Computed values

LAK on r²SCAN geometries predicts that an In atom (with a share of the trapped electrons; neighbours O at 2.08, 2.22, 2.36 and 2.56 Å; nearest metal Zn at 3.11 Å; 2.16 Å from the defect) at interstitial H (charge -1; as a hydroxyl; nearest metals In at 2.2 Å, In at 2.5 Å, Zn at 2.5 Å, In at 2.9 Å and Zn at 3.2 Å) in amorphous In-Zn oxide (In:Zn = 2:1) (remark: such values missed their lab check, which had only other elements; a learned potential made the glass; it may ionize in a larger cell; metals trap two of the electrons, and in HSE06 such forms are almost never as stable as charge +1) has a quadrupole coupling C_Q of ¹¹⁵In of -340 MHz and a field-gradient asymmetry η of 0.42.